First-principles data

* a-InGaZnO$_4$ (low density, 5.53 g/cc), O atom (bonded to 1 In, 1 Ga and 1 Zn; 3.79 Å from the defect) at an O vacancy (charge 0; the missing O was bonded to 2 In, 1 Ga and 1 Zn; nearest metals Ga at 1.4 Å, Zn at 1.6 Å, In at 2.5 Å, In at 2.9 Å and Ga at 3.1 Å): DFT-r2SCAN (remark: such values missed their lab check; a learned potential made the glass) ¹⁷O C_Q 5.89 MHz, electric field gradient asymmetry parameter 0.54